We ran HSE06 on epsilon-Cu3Sb and found that its calculated band-gap energy (incl. SOC) is 0.00 eV.

When TaNbIrPt (space group Pmmm) is calculated with r²SCAN, the elastic constant C44 is 177 GPa, the elastic constant C55 is 159 GPa and the elastic constant C66 is 154 GPa.

When Zr3MnRu2 (space group P4/mmm) is calculated with r²SCAN, the ΔHf is -0.47 eV/atom.

We ran r²SCAN on Y2AgS (space group Cmcm) and found that its width of the hyperbolic region is 0.00 eV and its average interband dielectric loss factor ε″ over the 800–2500 nm band is 32.

When YRuGa2 (space group Pnma) is calculated with r²SCAN, the maximum ρλ over the transport axes is 93.0 ×10⁻¹⁶ Ω m².

When CsLiBaF4 (space group Cmcm) is calculated with HSE06, the calculated lowest direct bandgap is 8.23 eV and the calculated band-gap energy (incl. SOC) is 8.13 eV.

We ran r²SCAN on Ti2VMo6 (space group C2/m) and found that its cell volume per atom is 15.4 A^3/atom.

We ran r²SCAN on ScTaRu2 (space group P4/mmm) and found that its reflectivity (450 nm) is 54 %, its reflectivity (550 nm) is 55 %, its reflectivity (633 nm) is 54 % and its reflectivity (650 nm) is 53 %.

When NiIrZnIn (space group F-43m) is calculated with r²SCAN, the Ni 3d electron count per atom (filled states) is 9.0, the Ni 3d-band center vs. EF (occupied states) is -1.83 eV, the Ir 5d electron count per atom (filled states) is 8.4, the Ir 5d-band center vs. EF (occupied states) is -2.74 eV, the Zn 3d electron count per atom (filled states) is 10 and the Zn 3d-band center vs. EF (occupied states) is -7.45 eV.

When Mn2FeSnO6 (space group P1) is calculated with r2SCAN+U, the K/μ is 2.49, the compressional wave velocity is 6.96 km s⁻¹, the shear wave velocity is 3.56 km s⁻¹, the mean sound velocity vm is 3.99 km s⁻¹, the θ_Debye is 533 K and the κL,min is 1.6 W/(m K).

When Y4ScS5 (space group I4/mmm) is calculated with r²SCAN, the principal EFG component Vzz at the Sc site is -1.59 ×10²¹ V/m², the asymmetry parameter of the electric field gradient at Sc is 0.00, the magnitude of the Sc quadrupole coupling constant is 8.44 MHz and the highest pure quadrupole resonance frequency of scandium is 1.81 MHz.

When Cu3AsS4 (space group Pmn21) is calculated with r²SCAN, the me* along a is 0.14 m_e, the electron effective mass along b is 0.16 m_e and the electron mass parallel to the c-axis is 0.20 m_e.

We ran r2SCAN+rVV10 on Ba2AlGeP (space group P2_1/m) and found that its elastic shear modulus is 16.6 GPa, its Young's modulus E is 42.7 GPa, its Poisson ratio is 0.28, its density is 4.16 g cm⁻³, its bulk modulus B is 31.8 GPa and its universal anisotropy index A^U is 1.2.

When Ti2Pd2Au2InAl (space group P-4m2) is calculated with r²SCAN, the plasma frequency is 3.79 eV, the r.m.s. Fermi speed is 4.16 ×10⁵ m/s, the resistivity–mean free path product (ρλ) is 15.3 ×10⁻¹⁶ Ω m², the minimum plasma energy ħω_p is 3.30 eV, the maximum plasma energy ħω_p is 4.01 eV and the resistivity–mean free path product along the best axis is 14.0 ×10⁻¹⁶ Ω m².

When Cu2InSe2S (space group Cc) is calculated with r²SCAN, the nearest-neighbour bond length d(Cu–S) is 2.28 angstrom, the nearest-neighbour bond length d(Cu–Se) is 2.38 angstrom and the nearest-neighbour bond length d(In–S) is 2.52 angstrom.

We ran r2SCAN+rVV10 on Rb3Ru2Br9 (space group P6_3/mmc) and found that its cell volume per atom is 29.7 A^3/atom.